bare W(110) surface, reaction [C6H5N]H* + Hf(MeCp)2Me(OMe) → [C6H5N]Hf(MeCp)2(OMe)* + CH4 (Hf(MeCp)2Me(OMe) = methoxo(methyl)bis(methylcyclopentadienyl)hafnium) at a full inhibitor layer of aniline (bound by aniline → C6H6N* + ½ H2; 2.0 per nm²), 1.48 nm² cell
functional: r²SCAN+rVV10
remark: a spectator ligand has slipped on or left its metal
Bader charge of the reacting N atom at the transition state: -1.32 e
Bader charge of the reacting H atom at the transition state: 0.33 e
Bader charge of the reacting Hf atom at the transition state: 2.37 e
Bader charge of the reacting C atom at the transition state: -0.45 e

a-Si$_3$N$_4$ with 4.3 NH$_2$/nm² and 4.3 NH/nm², reaction N-H* + MoCl5 → N-MoCl4* + HCl at a full inhibitor layer of HCOOH (bound by HCOOH + NH2* → CHO2* + NH3; 4.3 per nm²), less one molecule per cell,, 1.16 nm² cell
functional: r²SCAN+rVV10
remark: one patch of a glass that a learned potential made; the slab has a lower form
Bader charge of the reacting N atom at the transition state: -1.88 e
Bader charge of the reacting H atom at the transition state: 0.41 e
Bader charge of the reacting Mo atom at the transition state: 2.08 e
Bader charge of the reacting Cl atom at the transition state: -0.49 e